Computed values

Q: What does r²SCAN+rVV10 give for TbBi (Fm-3m)?
A: The ΔH_f is -1.15 eV atom⁻¹.

Task: estimate the r²SCAN, harmonic result for Zn2InGaO5 (P63/mmc, #194).
Answer: highest r2SCAN phonon frequency 667 1/cm, minimum r2SCAN phonon frequency at cell-doubling zone-boundary points (negative if imaginary) 21 1/cm, upper edge divided by lower edge of the lowest-frequency gap in the r2SCAN phonon spectrum (set to 1 without a gap) 1, single-axis r.m.s. atomic displacement √⟨u²⟩ of In at T = 0 K (r2SCAN meta-GGA) 0.033 Å, mean vibration frequency of indium atoms with the r²SCAN meta-GGA 174 1/cm and ⟨F⟩_In (r²SCAN) 264 N/m

Q: What does G0W0 with the Wannier-Mott model (from r²SCAN) give for ScGaN2 (Pmc21, #26) (remark: with the binding by the Wannier-Mott model)?
A: The calculated E_g^opt (G0W0+BSE) is 3.63 eV and the energy of the lowest-lying direct excitonic state at the G₀W₀+BSE level is 3.66 eV.

Task: estimate the r²SCAN+rVV10 result for AgSn2Te3 (Immm, #71).
Answer: ΔH_f -0.22 eV atom⁻¹

Task: estimate the r²SCAN+rVV10 result for SmNi2Sb2(103) surface (P4/nmm, #129) (spin polarisation off).
Answer: E_vac − E_F 4.24 eV

Task: estimate the DFT (r2SCAN) result for CuGaSnSe4 (I-4, #82).
Answer: total (electronic + ionic) dielectric constant 11.6

Task: estimate the hybrid DFT (HSE06) result for MgAuInSe3 (Cm, #8).
Answer: hole Fermi surface complexity factor (HSE06) 5.6, minimum effective mass of holes over all directions at the HSE06 level 0.23 m_0, HSE06-calculated hole mass m_h along the highest-mass direction 20.94 m_0, minimum vertical separation between the two highest valence bands near the VBM (HSE06) 0.42 eV, assured hole Fermi surface complexity factor (HSE06) 4.2 and assured hole DOS mass m_dh calculated with the HSE06 hybrid functional 1.68 m_0

Task: estimate the HSE06 with spin-orbit coupling result for Tl4SiS4 (Cc, #9).
Answer: overall single-axis fraction of the VBM spin texture (HSE06) 76 %, HSE06 VBM valley splitting 0.000 meV and Rashba-like share of the spin pattern at the top of the valence band (HSE06 hybrid functional) 34 %

Task: estimate the G₀W₀@r²SCAN, with spin-orbit coupling where it matters, at 300 K result for BaGe4O9 (P321, #150) (start: r²SCAN, carriers: electrons).
Answer: m*_DOS (electrons, G0W0) 0.36 m_0

Q: What does DFT (r2SCAN) give for FeSi-type RuSi?
A: The volumetric mass density is 8.22 g cm⁻³ and the energy above the convex hull of competing phases is -74 meV atom⁻¹.
In the lab, RuSi (P213) shows a density of 8.25 g/cm³ (FeSi type).

Task: estimate the r²SCAN+rVV10 result for the (11-23) surface of Li3Sn4Se8 (R-3m).
Answer: γ_surf 0.42 J/m^2

Task: estimate the DFT (r2SCAN) result for ThCr2Si2 (I4/mmm).
Answer: volumetric mass density 7.25 g cm⁻³, energy above the convex hull of competing phases -164 meV atom⁻¹, cohesive energy per atom 5.02 eV atom⁻¹ and electronic density of states at the Fermi level N(E_F) 0.33 per eV per atom
In experiments on it, the density is 7.53 g/cm³ (ThCr2Si2 type, X-ray density, X-ray diffraction).

Q: What does r²SCAN, from the Fermi surface give for HfTa3C4 (R-3m, #166)?
A: The mean intraband plasma frequency is 6.04 eV.

Q: What does DFT (r2SCAN) give for B20 RuGe (P213, #198)?
A: The clamped-ion permittivity ε_∞ computed with the r2SCAN functional is 43.01.

Q: What does Boltzmann equation in r²SCAN+U, with O's mass set to 4 give for spinel Ni2GeO4 (temperature: 300, grain: 50, mass of: O, mass: 4.0) (remark: without scattering by spins)?
A: The κ_lat,b(300 K) from r²SCAN+U BTE calculations with the mass of one atomic species changed is 65.96 W/m-K, the phonon thermal conductivity in the c direction at 300 K from the BTE with r2SCAN+U force constants and an artificial mass for one element is 65.96 W/m-K and the orientation-averaged lattice thermal conductivity κ_lat with boundary scattering in 50 nm grains and a modified mass for one element (r²SCAN+U, BTE, T = 300 K) is 17.25 W/m-K.

Task: estimate the DFT (r2SCAN) result for Ti3O3N2 (Cmcm, #63).
Answer: volumetric mass density 3.99 g cm⁻³, energy above the convex hull of competing phases 14 meV atom⁻¹ and cohesive energy per atom 6.62 eV atom⁻¹